Crystal; Symmetry; System; Theory; Remark; Result
VMn5Ga2; I4/mmm; -; r²SCAN with spin–orbit coupling; -; "orbital moments (spins along c, Ga) -0.004 μB; orbital moments (spins along a, Ga) -0.001 μB"
BiYO₃; R3c, #161; point defect Fe(Y); r²SCAN with HSE06 band edges; further charges may be stable; classical barrier to nonradiative capture (hole capture at charge -1) 0.42 eV
Ga₆Au₃Y₂; P-62m, #189; 197Au Mössbauer effect; r2SCAN; -; "quadrupole splitting (Au) 0.80 mm/s; field gradient Vzz (Au) 7.03 ×10²¹ V/m²; field gradient's asymmetry (Au) 0.65"
Pa-3 PtAs₂(100) contacted by P-3m1 Zr₅Te₆(10-11); -; -; r²SCAN+rVV10 with HSE06 band edges; this method failed a lab check: a barrier's change between two metals on one substrate; "electron barrier 0.25 eV; hole barrier 0.39 eV"
NbCoNi6; C2/m; -; r²SCAN with spin–orbit coupling; -; "magnetic anisotropy constant 0.26 MJ/m³; magnetic anisotropy energy 0.049 meV per magnetic atom; magnetic anisotropy field 1.3 T; magnetic hardness parameter 1.13; bound on the energy product 50 kJ/m³"
K2CdPb; Cmcm; -; r²SCAN with spin–orbit coupling; The undoped crystal's own electrons and holes change the coefficient by 10 μV/K or more up to 10¹⁸ per cm³ at 300 K, up to 10¹⁹ at 600 K and up to 10²⁰ at 900 K, and the second set's often at heavier doping and lower temperature too. Those values hang on the gap, and on giving electrons and holes the same relaxation time. r2SCAN usually makes a gap too narrow. HSE06 gives these bands a gap of 0.36 eV; undoped Seebeck coefficient (300 K) -57 μV/K
YCu2Au4; I4/mmm; -; r2SCAN; -; "field gradient Vzz (Au) 16.7 ×10²¹ V/m²; field gradient's asymmetry (Au) 0.17; quadrupole coupling size (Au) 221 MHz; highest NQR line (Au) 111 MHz"
AuSb₂S₂; P2₁/m, #11; electron transport; r²SCAN with spin–orbit coupling; The undoped crystal's own electrons and holes change the coefficient by 10 μV/K or more up to 10²¹ per cm³ at 300 K, up to 10²¹ at 600 K and up to 10²¹ at 900 K, and the second set's often at heavier doping and lower temperature too. Those values, of which some even have their sign reversed, hang on the overlap, and on giving electrons and holes the same relaxation time. r2SCAN can close a real gap. HSE06 gives these bands no gap; "Seebeck coefficient at 900 K (doping 1e+18 per cm³) 5 μV/K; Seebeck coefficient at 900 K (doping 1e+19 per cm³) 5 μV/K; Seebeck coefficient at 900 K (doping 1e+20 per cm³) 5 μV/K"
Ba2YF8; C2/m; -; r2SCAN; -; "spin wave stiffness 226 meV Å²; exchange stiffness 0.54 pJ/m"
icosahedral boron arsenide (B₆As); -; point defect V(B), 18h position, fractional coordinates 0.1, 0.9, 0.38; HSE06; further charges may be stable; "transition level above valence band (-1/-2) 2.89 eV; transition level below conduction band (-1/-2) 0.51 eV"
IrCoCr₂; I4/mmm, #139; 193Ir Mössbauer effect; r2SCAN; -; "quadrupole splitting (Ir) 1.03 mm/s; field gradient Vzz (Ir) 6.50 ×10²¹ V/m²; field gradient's asymmetry (Ir) 0.39"
Pnma BiCuS₂(001)/Pnma YCuS₂(100) heterointerface; -; -; r²SCAN+rVV10 with HSE06 band edges; this method missed its lab check; valence offset (film less substrate) 0.24 eV